Calculated properties

| Formula | Space group | Case | Functional | Remark | Result |
|---|---|---|---|---|---|
| AuCsSSe2 | C2/c | - | DFT-PBEsol | - | harmonic average of the effective mass of holes over crystal directions 0.636 m0; isotropic shear modulus μ (Hill approximation) 5.88 GPa; E_Hill 15.60 GPa; ν_VRH 0.326; longitudinal sound velocity v_l (polycrystalline) 1.979 km/s |
| CN2Si | Pmn21 | - | hybrid DFT (HSE06) | - | V/N 8.8 A^3/atom |
| Cr3IrV4 | P4/mmm | - | optB86b-vdW | - | density of states within about 0.4 eV of the Fermi energy 0.643 states/eV per atom |
| FeSi2Ti2 | P4/mbm | (1 0 0) slab, d_slab = 6.0 Å | BEEF-vdW | - | E_vac − E_F 4.26 eV |
| D011 Al3Ni | - | - | rMS-RPBEl | - | density of states within about 0.4 eV of the Fermi energy 0.281 states/eV per atom |
| Al3MnSi2Zr3 | P-62m | - | DFT-PBEsol | - | minimum optical phonon frequency ω_min at the Γ point (imaginary modes negative) 136.3 cm-1 |
| Si6V2W | C222 | (0 0 1) slab, d_slab = 19.1 Å | MACE-MPA-0 (machine-learned potential) | - | γ_surf 1.86 J m⁻² |
| Cd5OS4 | I-4m2 | Te atom occupying a S lattice site (site 2 of 2), 1/12 substitution | DFT (r2SCAN) | - | ΔE_sub 0.90 eV |
| chalcopyrite BeGeN2 | - | (1 1 0) slab, d_slab = 8.9 Å | DFT-PBEsol | - | IP 6.01 eV |
| AsCuOPd | P4/nmm | neutral antisite Pd on the Cu sublattice, 32-atom host supercell | DFT-PBEsol | - | density of states within about 0.4 eV of the Fermi energy 0.555 states/eV per atom |
| AlRu6Ti5 | Immm | neutral antisite Ti on the Ru sublattice (next to 2 Al and 6 Ti), relative to the pure elements, supercell of 24 atoms | optB88-vdW | doubtful: it includes the strain energy of another functional's geometry | formation energy 2.05 eV |
| Mg2O3Zn | P-3m1 | Bi atom occupying a Zn lattice site, 1/4 substitution | LAK | doubtful: it includes the strain energy of another functional's geometry | ΔE_sub 6.18 eV |